| Crystal | Symmetry | System | Method | Remark | Result |
|---|---|---|---|---|---|
| OH-terminated α-cristobalite SiO2(101) bearing 4.9 single Si–OH groups per square nanometer | - | O atom (in a molecule with no bond to the surface; bonded to C; accepting 2 H bonds from O) of intact adsorbed acetone, surface coverage 0.61 nm⁻² | r2SCAN on r2SCAN+rVV10 geometries | - | ground-state QTAIM charge of O -1.20 e; net Bader charge of the core-ionized oxygen atom, core-hole charge included -0.69 e; number of electrons gained by the adsorbate on core-hole formation from Bader analysis, which overestimates the charge transfer 0.10 |
| baddeleyite-type hafnium oxide | - | O monovacancy, O site (4 × Hf, 2.14–2.25 Å), q = 0 | r²SCAN | the vacancy's electrons may be shared out unevenly | O Bader charge averaged over 2 atoms located 2.6 Å from the center of the defect -1.37 e; Bader effective charge of an individual O atom at a distance of 2.7 Å from the defect center -1.36 e; O Bader charge averaged over 2 atoms located 2.9 Å from the center of the defect -1.30 e; Bader effective charge of an individual O atom at a distance of 3.0 Å from the defect center -1.30 e; Bader effective charge of an individual O atom at a distance of 3.3 Å from the defect center -1.29 e; O Bader charge averaged over 3 atoms located 3.6 Å from the center of the defect -1.33 e |
| clean (-111) face of ZrO2 in the monoclinic phase | - | surface O atom (bonded to 2 Zr, and to Hf of the adsorbate; level with the adsorbate-free surface's top heavy atom) beside the adsorbed product of the step Hf(NMe2)4 → Hf(NMe2)3* + NMe2*, surface coverage 0.75 nm⁻² | r2SCAN on r2SCAN+rVV10 geometries | the product may have lower forms | ground-state QTAIM charge of O -1.27 e; net Bader charge of the core-ionized oxygen atom, core-hole charge included -0.78 e |
| amorphous InGaZnO4 with 6.9 OH groups/nm² | - | surface O atom (bonded to Ga, and to W of the adsorbate; 0.6 Å below the adsorbate-free surface's top heavy atom) beside the adsorbed product of the step O-WF5* + H2O → O-WF4(OH)* + HF (earlier: WF6 binds at O-H and loses F as HF), surface coverage 0.86 nm⁻² | r2SCAN on r2SCAN+rVV10 geometries | one small patch, and a learned potential made the glass; the surface is metastable, as it has a lower form; the product may have lower forms | ground-state QTAIM charge of O -1.06 e; net Bader charge of the core-ionized oxygen atom, core-hole charge included -0.68 e |
| disilicon dinitride oxide | Cmc21 | O monovacancy, charge -2, atom: O with 2 Si at 1.63 to 1.67 Å, 3.6 Å from the defect | r²SCAN | the vacancy's electrons may be shared out unevenly | O Bader charge q (ground state) -1.66 e; Bader charge difference Δq of O (defective minus pristine crystal) -0.02 e |
| Ru(0001), with a quarter layer of O in hcp hollows (2×2) | - | surface O atom (bonded to Ru, and to B of the adsorbate; 0.9 Å above the adsorbate-free surface's top heavy atom) beside reacted BH3 (split into BH2 (on O and Ru) and H (on Ru)), coverage 0.99 per nm² | r2SCAN on r2SCAN+rVV10 geometries | other products may be lower | ground-state QTAIM charge of O -1.31 e; net Bader charge of the core-ionized oxygen atom, core-hole charge included -0.86 e |
| bare TiN(100) surface | - | O atom (bonded to H and O, and to Ti of the surface) of intact adsorbed H2O2, surface coverage 0.86 nm⁻² | r2SCAN on r2SCAN+rVV10 geometries | at best metastable, as a reacted form is lower | ground-state QTAIM charge of O -0.72 e; net Bader charge of the core-ionized oxygen atom, core-hole charge included -0.84 e; number of electrons gained by the adsorbate on core-hole formation from Bader analysis, which overestimates the charge transfer 0.94 |
| adsorbate-free Al(111) | - | O atom (bonded to 3 Al of the surface; one of 2 alike) of reacted O2 (split into 2 × O (on Al)), surface coverage 0.91 nm⁻² | r2SCAN on r2SCAN+rVV10 geometries | other products may be lower | ground-state QTAIM charge of O -1.76 e; net Bader charge of the core-ionized oxygen atom, core-hole charge included -1.07 e; number of electrons gained by the adsorbate on core-hole formation from Bader analysis, which overestimates the charge transfer 0.33 |
| Mo(110), with half a layer of O in threefold hollows (2×1) | - | surface O atom (bonded to 3 Mo, and to Ti of the adsorbate; 0.1 Å above the adsorbate-free surface's top heavy atom; one of 2 alike) beside intact adsorbed TiCl4, coverage 0.89 per nm² | r2SCAN on r2SCAN+rVV10 geometries | partly dissociated, with a bond stretched by over 18%; at best metastable, as a reacted form is lower | ground-state QTAIM charge of O -1.18 e; net Bader charge of the core-ionized oxygen atom, core-hole charge included -0.80 e; range of initial-state O 1s core-level shifts among like atoms (max − min) 0.09 eV |
| additional O atom in a-WSi2 | - | in one cell, at the highest saddle of the easiest endless path, with nearby atoms Si 1.63, W 2.09, Si 2.14 Å away | r²SCAN | a learned potential made the glass | Bader charge on O -1.51 e; estimated oxygen partial volume v_O 14.8 Å³; displacement of the most displaced host atom (Si) 0.75 Å |
| zircon (ZrSiO4) | - | H at an interstitial site, charge -1, atom: O with 1 Si at 1.71 Å and 2 Zr at 2.14 to 2.26 Å, 3.3 Å from the defect | r²SCAN | - | O Bader charge q (ground state) -1.45 e; Bader charge difference Δq of O (defective minus pristine crystal) 0.03 e |
| bare W(110) | - | O atom (in CO; bonded to C, and to W of the surface) of the adsorbed product of the step CoCp(CO)2 → Co(C5H5)(CO)* + CO*, coverage 0.88 per nm² | r2SCAN on r2SCAN+rVV10 geometries | the product may have lower forms | ground-state QTAIM charge of O -1.17 e; net Bader charge of the core-ionized oxygen atom, core-hole charge included -0.77 e; number of electrons gained by the adsorbate on core-hole formation from Bader analysis, which overestimates the charge transfer 0.91 |
| wurtzite gallium nitride | - | pair made of O substituting for N and H at an interstitial site, charge 0, atom: O with 4 Ga at 1.92 to 2.13 Å, part of the defect | r²SCAN | - | O Bader charge q (ground state) -1.33 e |
| bixbyite-phase In2O3(111) after hydroxylation, with 3.4 OH/nm² in bridging positions | - | O atom (in CH3O3S; bonded to S, and to In of the surface; one of 3 alike) of the adsorbed product of the step OH* + MeSO3H → O3SMe* + H2O, surface coverage 0.56 nm⁻² | r2SCAN on r2SCAN+rVV10 geometries | the product may have lower forms | ground-state QTAIM charge of O -1.36 e; net Bader charge of the core-ionized oxygen atom, core-hole charge included -0.78 e; number of electrons gained by the adsorbate on core-hole formation from Bader analysis, which overestimates the charge transfer 0.17; range of initial-state O 1s core-level shifts among like atoms (max − min) 0.10 eV |
| bare RuAl(110) | - | O atom (bonded to Mo, and to Al and Ru of the surface) of intact adsorbed MoO2Cl2, coverage 1.00 per nm² | r2SCAN on r2SCAN+rVV10 geometries | partly dissociated, with a bond stretched by over 18%; at best metastable, as a reacted form is lower | ground-state QTAIM charge of O -1.21 e; net Bader charge of the core-ionized oxygen atom, core-hole charge included -0.81 e; number of electrons gained by the adsorbate on core-hole formation from Bader analysis, which overestimates the charge transfer 0.71 |
| zincite (zinc oxide) | - | pair made of Li substituting for Zn and Mg substituting for Zn, in the q = -1 charge state | r²SCAN | - | Bader effective charge of an individual O atom at a distance of 1.2 Å from the defect center -1.39 e; Bader effective charge of an individual O atom at a distance of 2.1 Å from the defect center -1.30 e; O Bader charge averaged over 2 atoms located 2.6 Å from the center of the defect -1.36 e; Zn Bader charge averaged over 2 atoms located 2.7 Å from the center of the defect 1.26 e; Zn Bader charge averaged over 2 atoms located 2.8 Å from the center of the defect 1.26 e; O Bader charge averaged over 2 atoms located 3.1 Å from the center of the defect -1.29 e |
| bixbyite yttrium oxide | - | pair made of an Y monovacancy and H at an interstitial site, Y site (6 × O, 2.25–2.33 Å), q = -2 | r²SCAN | - | Bader effective charge of an individual O atom at a distance of 1.6 Å from the defect center -1.45 e; Bader effective charge of an individual O atom at a distance of 2.2 Å from the defect center -1.42 e; Bader effective charge of an individual O atom at a distance of 2.8 Å from the defect center -1.43 e; O Bader charge averaged over 2 atoms located 2.9 Å from the center of the defect -1.42 e; Bader effective charge of an individual Y atom at a distance of 3.2 Å from the defect center 2.19 e; Bader effective charge of an individual O atom at a distance of 3.2 Å from the defect center -1.43 e |
| Ir(111), with a quarter layer of O in fcc hollows (2×2) | - | surface O atom (bonded to 3 Ir, and to Zr of the adsorbate; 0.1 Å above the adsorbate-free surface's top heavy atom) beside intact adsorbed ZrCl4, coverage 0.98 per nm² | r2SCAN on r2SCAN+rVV10 geometries | - | ground-state QTAIM charge of O -0.99 e; net Bader charge of the core-ionized oxygen atom, core-hole charge included -0.72 e |
| amorphous Al2O3 with 7.2 OH groups/nm² | - | surface O atom (bonded to H, and to C of the adsorbate; donating an H bond to O; 1.1 Å below the adsorbate-free surface's top heavy atom) beside reacted HCHO (turned into CH3O2 (with OH from the slab, on Al)), surface coverage 0.90 nm⁻² | r2SCAN on r2SCAN+rVV10 geometries | one small patch, and a learned potential made the glass; the surface is metastable, as it has a lower form; other products may be lower | ground-state QTAIM charge of O -1.23 e; net Bader charge of the core-ionized oxygen atom, core-hole charge included -0.75 e |
| hexagonal lanthanum oxide | P-3m1 | lanthanum–oxygen divacancy, O site (4 × La, 2.37–2.45 Å), q = -1 | r²SCAN | - | O Bader charge averaged over 2 atoms located 2.9 Å from the center of the defect -1.42 e; La Bader charge averaged over 2 atoms located 3.1 Å from the center of the defect 2.06 e; O Bader charge averaged over 3 atoms located 3.2 Å from the center of the defect -1.34 e; Bader effective charge of an individual La atom at a distance of 3.3 Å from the defect center 2.05 e; O Bader charge averaged over 2 atoms located 3.4 Å from the center of the defect -1.39 e; Bader effective charge of an individual La atom at a distance of 3.4 Å from the defect center 2.10 e |
| rhombohedral LaAlO3 | R-3c | Mg on Al's site, charge -1 | r²SCAN | - | O Bader charge averaged over 6 atoms located 2.0 Å from the center of the defect -1.52 e; La Bader charge averaged over 2 atoms located 3.2 Å from the center of the defect 2.14 e; La Bader charge averaged over 6 atoms located 3.3 Å from the center of the defect 2.14 e; Al Bader charge averaged over 2 atoms located 3.8 Å from the center of the defect 2.51 e |
| ordered Hf0.5Zr0.5O2 | Pc | pair made of Al substituting for Zr and an O monovacancy, ferroelectric orthorhombic phase with alternating (001) planes of Hf and Zr, q = -1, at the O site neighboring 2 Hf at 2.12–2.24 Å and 2 Zr at 2.15–2.26 Å | r²SCAN | the vacancy's electrons may be shared out unevenly | Bader effective charge of an individual O atom at a distance of 1.7 Å from the defect center -1.44 e; Bader effective charge of an individual O atom at a distance of 1.8 Å from the defect center -1.44 e; Bader effective charge of an individual O atom at a distance of 2.0 Å from the defect center -1.44 e; Bader effective charge of an individual Hf atom at a distance of 2.7 Å from the defect center 2.41 e; Bader effective charge of an individual Zr atom at a distance of 2.7 Å from the defect center 2.09 e; Bader effective charge of an individual O atom at a distance of 2.8 Å from the defect center -1.38 e |
| alpha-quartz germanium dioxide | P3121 | Ge monovacancy, charge 0, atom: O with 2 O at 1.42 to 1.48 Å, part of the defect | r²SCAN | - | O Bader charge q (ground state) -0.05 e; Bader charge difference Δq of O (defective minus pristine crystal) 1.21 e |
| clean C54 TiSi2(001) surface | - | O atom (bonded to N, and to Ti of the surface) of intact adsorbed N2O, surface coverage 0.64 nm⁻² | r2SCAN on r2SCAN+rVV10 geometries | the thin slab distorts; the surface is metastable, as it has a lower form; at best metastable, as a reacted form is lower | ground-state QTAIM charge of O -0.67 e; net Bader charge of the core-ionized oxygen atom, core-hole charge included -0.46 e; number of electrons gained by the adsorbate on core-hole formation from Bader analysis, which overestimates the charge transfer 0.67 |
| gaseous bis(1-dimethylamino-2-methyl-2-propoxo)nickel (Ni(dmamp)2) | - | O atom (bonded to C and Ni; one of 2 alike), molecule in isolation | r2SCAN on r2SCAN+rVV10 geometries | - | ground-state QTAIM charge of O -1.13 e; net Bader charge of the core-ionized oxygen atom, core-hole charge included -0.69 e |
| cubic scandium oxide | Ia-3 | H at an interstitial site, in the q = +1 charge state | r²SCAN | - | Bader effective charge of an individual O atom at a distance of 1.0 Å from the defect center -1.43 e; Bader effective charge of an individual O atom at a distance of 1.7 Å from the defect center -1.40 e; Bader effective charge of an individual Sc atom at a distance of 2.1 Å from the defect center 2.05 e; Sc Bader charge averaged over 2 atoms located 2.5 Å from the center of the defect 2.07 e; O Bader charge averaged over 2 atoms located 2.6 Å from the center of the defect -1.38 e; Bader effective charge of an individual O atom at a distance of 2.8 Å from the defect center -1.39 e |
| dimerized Si(100) (2×1) with a monolayer of Cl, one on each dimer atom | - | O atom (in C4H12HfO4; bonded to C and Hf; one of 2 alike) of reacted Hf(OMe)4 (turned into C4H12Cl2HfO4 (with Cl2 from the slab, on Si)), surface coverage 0.85 nm⁻² | r2SCAN on r2SCAN+rVV10 geometries | other products may be lower | ground-state QTAIM charge of O -1.22 e; net Bader charge of the core-ionized oxygen atom, core-hole charge included -0.70 e; number of electrons gained by the adsorbate on core-hole formation from Bader analysis, which overestimates the charge transfer 0.24; range of initial-state O 1s core-level shifts among like atoms (max − min) 0.09 eV |
| clean β-Ga2O3(010) slab | - | surface O atom (bonded to 3 Ga; level with the surface's top heavy atom; one of 4 alike) | r2SCAN on r2SCAN+rVV10 geometries | the surface is metastable, as it has a lower form | ground-state QTAIM charge of O -1.23 e; net Bader charge of the core-ionized oxygen atom, core-hole charge included -0.75 e |
| anatase titanium dioxide | I41/amd | vanadium substituting for Ti, in the q = +1 charge state | r²SCAN | - | O Bader charge averaged over 2 atoms located 1.8 Å from the center of the defect -1.08 e; O Bader charge averaged over 4 atoms located 1.9 Å from the center of the defect -1.11 e; Bader effective charge of an individual Ti atom at a distance of 3.0 Å from the defect center 2.33 e; Ti Bader charge averaged over 3 atoms located 3.1 Å from the center of the defect 2.33 e; Ti Bader charge averaged over 3 atoms located 3.8 Å from the center of the defect 2.33 e; O Bader charge averaged over 2 atoms located 3.8 Å from the center of the defect -1.16 e |